First-principles data

formula & system & method & remark & result \\
\hline
a-InGaZnO (In:Ga:Zn = 2:3:1) & O atom (bonded to 1 In, 2 Ga and 1 Zn; to 1 In and 2 Ga without the defect; 2.78 Å from the defect) at an O vacancy (charge 0; the missing O was bonded to 2 In, 1 Ga and 1 Zn; nearest metals Ga at 1.6 Å, In at 1.7 Å, Zn at 2.1 Å, In at 2.5 Å and In at 3.5 Å) & HSE06 on r2SCAN geometries & such values missed their lab check; a learned potential made the glass & ¹⁷O quadrupole coupling C_Q (eQV_zz/h) 3.54 MHz \\
amorphous form of InGaZnO$_4$ & O atom (bonded to 1 In, 1 Ga and 1 Zn; 3.43 Å from the defect) at an O vacancy (charge 0; the missing O was bonded to 2 In and 1 Ga; nearest metals In at 1.9 Å, In at 1.9 Å, Ga at 3.0 Å, In at 3.1 Å and Ga at 3.5 Å) & HSE06 on r2SCAN geometries & such values missed their lab check; a learned potential made the glass & ¹⁷O quadrupole coupling C_Q (eQV_zz/h) -5.14 MHz \\
amorphous In-Ga-Zn oxide (In:Ga:Zn = 2:1:1) & O atom (bonded to 1 In, 1 Ga and 2 Zn; 2.95 Å from the defect) at an O vacancy holding one H (charge -1; as H on metal; the missing O was bonded to 1 Ga and 2 Zn; nearest metals Zn at 1.6 Å, Ga at 1.6 Å, Zn at 2.2 Å, Zn at 2.6 Å and In at 3.3 Å) & LAK on r2SCAN geometries & such values missed their lab check; a learned potential made the glass; the structure isn't a minimum in HSE06; it may ionize in a larger cell; metals trap two of the electrons, and in HSE06 such forms are almost never as stable as charge +1 & ¹⁷O quadrupole coupling C_Q (eQV_zz/h) 2.44 MHz \\
amorphous form of In$_2$O$_3$ & O atom (bonded to 4 In at 2.13 to 2.29 Å), undefected host, quenched structure no. 1 & HSE06 on r2SCAN geometries & such values missed their lab check; a learned potential made the glass & ¹⁷O quadrupole coupling C_Q (eQV_zz/h) 2.70 MHz \\
amorphous In-Ga-Zn oxide (In:Ga:Zn = 1:4:1) & O atom (bonded to 2 Ga and 1 Zn at 1.81 to 2.00 Å), defect-free, quenched sample 2 & DFT (r2SCAN) & such values missed their lab check; a learned potential made the glass & ¹⁷O quadrupole coupling C_Q (eQV_zz/h) 4.72 MHz; EFG asymmetry parameter η 0.72 \\
a-InGaZnO (In:Ga:Zn = 2:2:1) & O atom (bonded to 1 Ga and 2 Zn at 1.83 to 1.93 Å), undefected host, quenched structure no. 7 & HSE06 on r2SCAN geometries & such values missed their lab check; a learned potential made the glass & ¹⁷O quadrupole coupling C_Q (eQV_zz/h) 4.84 MHz \\
amorphous form of Ga$_2$O$_3$ & O atom (bonded to 3 Ga; 3.25 Å from the defect) at an O vacancy (charge 0; the missing O was bonded to 3 Ga; nearest metals Ga at 1.7 Å, Ga at 1.9 Å, Ga at 3.1 Å, Ga at 3.2 Å and Ga at 3.7 Å) & LAK on r2SCAN geometries & such values missed their lab check; a learned potential made the glass; includes a lasting rearrangement of the glass & ¹⁷O quadrupole coupling C_Q (eQV_zz/h) 4.51 MHz \\
amorphous Ga-Zn-O with Ga:Zn = 2:1 & O atom (bonded to 2 Ga and 1 Zn at 1.82 to 1.95 Å), undefected host, quenched structure no. 1 & DFT (r2SCAN) & such values missed their lab check; a learned potential made the glass & ¹⁷O quadrupole coupling C_Q (eQV_zz/h) 4.26 MHz; EFG asymmetry parameter η 0.79 \\